Calculated properties

Q: What does PBEsol give for Ta<sub>5</sub>V (131) (Cmmm)?
A: The electron work function is 4.81 eV.

Q: What does r²SCAN give for FePd<sub>6</sub> (R-3m)?
A: The formation energy from the elements is -0.03 eV per atom.

Q: What does r²SCAN give for Li<sub>3</sub>In<sub>2</sub> (R-3m)?
A: The magnetization M is 0.00 Bohr magnetons per atom.

Q: What does r2SCAN's bands fitted to HSE06's (with spin-orbit coupling) give for Ta<sub>2</sub>Pt<sub>3</sub>Se<sub>8</sub> (Pbam)?
A: The band-gap energy of the bands employed, from HSE06 with spin-orbit coupling (SOC) is 1.14 eV.